Simulation summary

DFT-r2SCAN run on Rb2Au2Sn (C2/c, no. 15) finished: volume = 31.9 Å³ per atom
DFT-r2SCAN run on Ru3CuGa4 (Pmmm, no. 47) finished: volume = 13.5 Å³ per atom
r2SCAN+U run on Fr2NiF4 (I4/mmm, no. 139) finished: volume = 19.6 Å³ per atom
DFT-r2SCAN run on Y2PdGa7 (P4mm, no. 99) finished: volume = 18.8 Å³ per atom
DFT-r2SCAN run on Ti3FeNi12 (P4/mmm, no. 123) finished: volume = 11.3 Å³ per atom
DFT-r2SCAN run on Ca2RuPt3Si4 (P-4m2, no. 115) finished: volume = 17.1 Å³ per atom
DFT-r2SCAN run on Y2IrPdAl4 (Amm2, no. 38) finished: volume = 19.1 Å³ per atom
r2SCAN+rVV10 run on Sr3In2Cl8 (C2/m) finished: volume = 34.9 Å³ per atom